First-principles data

| Crystal | Case | Theory | Remark | Result |
|---|---|---|---|---|
| amorphous HfO2 with 6.7 OH per nm² | (cyclopentadienyl)tris(dimethylamido)hafnium adsorbed on a full inhibitor layer of iodoethane (bound by EtI → C2H5* + I*; 1.7 per nm²), 1.19 nm² cell | transition-state theory on r2SCAN+rVV10 | not checked against measurements; one patch of a glass that a learned potential made; with estimated vibrations | Arrhenius activation energy of molecular desorption at 250 °C 0.93 eV; log10(A_des / s⁻¹) for molecular desorption at 250 °C 19.1; decadic logarithm of the molecular desorption rate constant in s⁻¹ at 150 °C 8.0; decadic logarithm of the molecular desorption rate constant in s⁻¹ at 250 °C 10.1; decadic logarithm of the molecular desorption rate constant in s⁻¹ at 350 °C 11.5 |
| amorphous SiO2 with 4.1×10¹⁴ OH/cm² | tricarbonyl(cycloheptatriene)molybdenum adsorbed on a full inhibitor layer of bis(dimethylamino)dimethylsilane (bound by SiMe2(NMe2)2 + H* → SiC4H12N* + C2H7N; 2.1 per nm²), less one molecule per cell,, 1.45 nm² cell | transition-state theory on r2SCAN+rVV10 | not checked against measurements; one patch of a glass that a learned potential made; the reference layer relaxed to a lower form; the slab has a lower form; with estimated vibrations | Arrhenius activation energy of molecular desorption at 250 °C 0.69 eV; log10(A_des / s⁻¹) for molecular desorption at 250 °C 17.9; decadic logarithm of the molecular desorption rate constant in s⁻¹ at 150 °C 9.7; decadic logarithm of the molecular desorption rate constant in s⁻¹ at 250 °C 11.3; decadic logarithm of the molecular desorption rate constant in s⁻¹ at 350 °C 12.3 |
| amorphous Ta2O5 with 4.7×10¹⁴ OH/cm² | tricarbonyl(trimethylenemethane)ruthenium adsorbed on a full inhibitor layer of aniline (bound by aniline + OH* → C6H6N* + H2O; 3.9 per nm²), less one molecule per cell,, 1.27 nm² cell | transition-state theory on HSE06-D3(BJ)//r2SCAN+rVV10 | not checked against measurements; one patch of a glass that a learned potential made; the slab has a lower form; with estimated vibrations | Arrhenius activation energy of molecular desorption at 250 °C 0.54 eV; decadic logarithm of the molecular desorption rate constant in s⁻¹ at 150 °C 11.1; decadic logarithm of the molecular desorption rate constant in s⁻¹ at 250 °C 12.4 |
| amorphous Al2O3 with 7.2 OH per nm² | isopropoxodimethylaluminium adsorbed on a full inhibitor layer of acetylacetone (enol) (bound by Hacac + OH* → C5H7O2* + H2O; 3.6 per nm²), 1.11 nm² cell | transition-state theory on ωB97M-V//r2SCAN+rVV10 | not checked against measurements; one patch of a glass that a learned potential made; the slab has a lower form; with estimated vibrations | Arrhenius activation energy of molecular desorption at 250 °C 1.62 eV; decadic logarithm of the molecular desorption rate constant in s⁻¹ at 150 °C 2.2; decadic logarithm of the molecular desorption rate constant in s⁻¹ at 250 °C 5.9; decadic logarithm of the molecular desorption rate constant in s⁻¹ at 350 °C 8.4 |
| clean W(110) | benzotriazole adsorbed, 1.13 nm² cell | transition-state theory on r2SCAN+rVV10 | - | Arrhenius activation energy of molecular desorption at 250 °C 4.35 eV; log10(A_des / s⁻¹) for molecular desorption at 250 °C 19.8; decadic logarithm of the molecular desorption rate constant in s⁻¹ at 150 °C -32.0; decadic logarithm of the molecular desorption rate constant in s⁻¹ at 250 °C -22.1; decadic logarithm of the molecular desorption rate constant in s⁻¹ at 350 °C -15.4; decadic logarithm of the molecular desorption rate constant in s⁻¹ at 450 °C -10.6 |
| bare Ru(0001) | HfI4 adsorbed, 1.01 nm² cell | transition-state theory on optB88-vdW//r2SCAN+rVV10 | not checked against measurements | Arrhenius activation energy of molecular desorption at 250 °C 4.57 eV; decadic logarithm of the molecular desorption rate constant in s⁻¹ at 150 °C -36.9; decadic logarithm of the molecular desorption rate constant in s⁻¹ at 250 °C -26.5; decadic logarithm of the molecular desorption rate constant in s⁻¹ at 350 °C -19.4; decadic logarithm of the molecular desorption rate constant in s⁻¹ at 450 °C -14.3 |
| a-Si3N4 with 4.3 NH2/nm² and 4.3 NH/nm² | HfCl4 adsorbed on a full inhibitor layer of butanoic acid (bound by nPrCOOH + NH2* → C4H7O2* + NH3; 4.3 per nm²), 1.16 nm² cell | transition-state theory on ωB97M-V//r2SCAN+rVV10 | not checked against measurements; one patch of a glass that a learned potential made; the slab has a lower form; with estimated vibrations | Arrhenius activation energy of molecular desorption at 250 °C 1.42 eV; decadic logarithm of the molecular desorption rate constant in s⁻¹ at 150 °C 1.9; decadic logarithm of the molecular desorption rate constant in s⁻¹ at 250 °C 5.1; decadic logarithm of the molecular desorption rate constant in s⁻¹ at 350 °C 7.3 |
| bare Mo(110) | MoCl5 adsorbed on a full inhibitor layer of butylphosphonic acid (bound by BuPO3H2 → PC4H10O3* + ½ H2; 5.9 per nm²), less one molecule per cell,, 1.54 nm² cell | transition-state theory on optB88-vdW//r2SCAN+rVV10 | not checked against measurements; each molecule is taken to wait as the bound ion; the adsorbed precursor is ionized, so this holds only at about one per cell; the reference layer relaxed to a lower form; with estimated vibrations | Arrhenius activation energy of molecular desorption at 400 °C 1.98 eV; decadic logarithm of the molecular desorption rate constant in s⁻¹ at 250 °C -2.3; decadic logarithm of the molecular desorption rate constant in s⁻¹ at 400 °C 2.0; decadic logarithm of the molecular desorption rate constant in s⁻¹ at 550 °C 4.7 |